Simulation summary

crystal  case  functional  remark  trap energy ET − EV for the -1/-2 transition, with respect to the Si0.75Ge0.25 valence band [eV]
Si vacancy with added 2 H near the interface of SiO2 on Si0.75Ge0.25(001) strained to Si  3.5 angstroms inside the Si0.75Ge0.25 from interface 1  HISS  one site in one model; one charge is only metastable; the same calculation in HSE06 missed its lab check  1.30